Simulation summary

amorphous oxide of In and Ga in the atomic ratio 2:1, O atom (bonded to 2 In and 2 Ga; 3.97 Å from the defect) at an O vacancy holding one H (charge -1; as H on metal; the missing O was bonded to 2 In and 1 Ga; nearest metals Ga at 1.9 Å, In at 2.1 Å, In at 2.3 Å, In at 3.2 Å and Ga at 3.3 Å) / DFT (r2SCAN) (remark: not checked against measurements; a learned potential made the glass; metals trap two of the electrons, and in HSE06 such forms are almost never as stable as charge +1; without the cell's charged background, about 0.2 eV higher per unit of positive charge; with the core hole its sign may differ) / O 1s XPS binding energy shift (initial-state approximation) referenced to the mean of all O sites in the defect-free film 0.39 eV / initial-state ΔBE(O 1s) vs. the same atom without the defect -0.28 eV
amorphous oxide of Ga and Zn in the atomic ratio 2:1, O atom (bonded to 3 Ga; to 2 Ga and 1 Zn without the defect; 3.62 Å from the defect) at an O vacancy (charge +2; the missing O was bonded to 2 Ga and 1 Zn; nearest metals Zn at 1.7 Å, Ga at 2.2 Å, Ga at 2.6 Å, Ga at 3.1 Å and Zn at 3.1 Å) / DFT (r2SCAN) (remark: not checked against measurements; a learned potential made the glass; includes a lasting rearrangement of the glass; without the cell's charged background, about 0.2 eV higher per unit of positive charge; with the core hole its sign may differ) / O 1s XPS binding energy shift (initial-state approximation) referenced to the mean of all O sites in the defect-free film -0.19 eV / initial-state ΔBE(O 1s) vs. the same atom without the defect -0.39 eV
amorphous oxide of In and Ga in the atomic ratio 1:2, O atom (bonded to 1 In and 3 Ga; 3.17 Å from the defect) at interstitial H (charge -1; as a hydroxyl; nearest metals Ga at 2.5 Å, In at 2.7 Å, Ga at 2.8 Å, Ga at 3.0 Å and In at 3.1 Å) / DFT (r2SCAN) (remark: not checked against measurements; a learned potential made the glass; metals trap two of the electrons, and in HSE06 such forms are almost never as stable as charge +1; without the cell's charged background, about 0.2 eV higher per unit of positive charge; with the core hole its sign may differ) / O 1s XPS binding energy shift (initial-state approximation) referenced to the mean of all O sites in the defect-free film 0.42 eV / initial-state ΔBE(O 1s) vs. the same atom without the defect -0.23 eV
amorphous Ga2O3, O atom (bonded to 3 Ga; 3.62 Å from the defect) at an O vacancy holding one H (charge +1; as H on metal; the missing O was bonded to 3 Ga; nearest metals Ga at 1.9 Å, Ga at 2.1 Å, Ga at 2.1 Å, Ga at 3.0 Å and Ga at 3.2 Å) / DFT (r2SCAN) (remark: not checked against measurements; a learned potential made the glass; without the cell's charged background, about 0.2 eV higher per unit of positive charge; with the core hole its sign may differ) / O 1s XPS binding energy shift (initial-state approximation) referenced to the mean of all O sites in the defect-free film 0.07 eV / initial-state ΔBE(O 1s) vs. the same atom without the defect -0.01 eV
amorphous In-Ga-Zn-O (In:Ga:Zn = 5:1:6), O atom (bonded to 1 In and 3 Zn; 3.92 Å from the defect) at interstitial H (charge +1; as a hydroxyl; nearest metals Zn at 2.5 Å, Zn at 2.5 Å, Zn at 2.5 Å, Zn at 2.6 Å and Zn at 2.8 Å) / DFT (r2SCAN) (remark: not checked against measurements; a learned potential made the glass; includes a lasting rearrangement of the glass; without the cell's charged background, about 0.2 eV higher per unit of positive charge; with the core hole its sign may differ) / O 1s XPS binding energy shift (initial-state approximation) referenced to the mean of all O sites in the defect-free film 0.20 eV / initial-state ΔBE(O 1s) vs. the same atom without the defect 0.08 eV
amorphous In-Ga-Zn oxide (In:Ga:Zn = 2:1:3), O atom (bonded to 2 In, 1 Ga and 1 Zn; 2.95 Å from the defect) at interstitial H (charge +1; as a hydroxyl; nearest metals Zn at 2.3 Å, Ga at 2.5 Å, Ga at 2.6 Å, In at 2.6 Å and In at 2.9 Å) / DFT (r2SCAN) (remark: not checked against measurements; a learned potential made the glass; without the cell's charged background, about 0.2 eV higher per unit of positive charge; with the core hole its sign may differ) / O 1s XPS binding energy shift (initial-state approximation) referenced to the mean of all O sites in the defect-free film -0.08 eV / initial-state ΔBE(O 1s) vs. the same atom without the defect 0.16 eV
amorphous oxide of In and Zn in the atomic ratio 1:2, O atom (bonded to 2 In and 1 Zn; 2.68 Å from the defect) at interstitial H (charge -1; as a hydroxyl; nearest metals Zn at 2.4 Å, Zn at 2.4 Å, Zn at 2.4 Å, Zn at 2.4 Å and In at 2.5 Å) / DFT (r2SCAN) (remark: not checked against measurements; a learned potential made the glass; it may ionize in a larger cell; metals trap two of the electrons, and in HSE06 such forms are almost never as stable as charge +1; without the cell's charged background, about 0.2 eV higher per unit of positive charge; with the core hole its sign may differ) / O 1s XPS binding energy shift (initial-state approximation) referenced to the mean of all O sites in the defect-free film -0.16 eV / initial-state ΔBE(O 1s) vs. the same atom without the defect -0.08 eV
amorphous oxide of In and Ga in the atomic ratio 3:1, O atom (bonded to 2 In and 1 Ga; 2.08 Å from the defect) at an O vacancy (charge 0; the missing O was bonded to 2 In and 2 Ga; nearest metals Ga at 1.7 Å, In at 2.3 Å, Ga at 2.4 Å, In at 2.5 Å and Ga at 3.5 Å) / DFT (r2SCAN) (remark: not checked against measurements; a learned potential made the glass; the structure isn't a minimum in HSE06; it may ionize in a larger cell; with the core hole its sign may differ) / O 1s XPS binding energy shift (initial-state approximation) referenced to the mean of all O sites in the defect-free film 0.18 eV / initial-state ΔBE(O 1s) vs. the same atom without the defect 0.49 eV